Calculated properties

trigonal CoPdPt (P3m1)
functional: r²SCAN
ΔHf: -0.05 eV/atom

tetragonal Ti4N5 (I4/m)
functional: r²SCAN
ΔHf: -1.73 eV/atom

rhombohedral Y6ScMg22 (R3m)
functional: r²SCAN
ΔHf: -0.05 eV/atom

Hf3Te2 (I4/mmm), no spin
functional: r2SCAN+rVV10
ΔHf: -0.71 eV/atom

PKU-5 (Al4B6O15)
functional: r²SCAN
ΔHf: -2.88 eV/atom

orthorhombic Y2BiO2 (Amm2)
functional: r²SCAN
ΔHf: -2.89 eV/atom

Ca2AuC8 (R-3m)
functional: r²SCAN
ΔHf: -0.16 eV/atom

orthorhombic Sr5O4Te (Cmmm)
functional: r²SCAN
ΔHf: -2.73 eV/atom